Calculated properties

[r²SCAN+rVV10] SrSn3Te4 [R-3m], (0001) surface: specific surface energy = 0.40 J m⁻²
[r²SCAN+rVV10] trigonal K3Na(SO4)2(10-10) surface [P-3m1, No. 164]: specific surface energy = 0.54 J m⁻²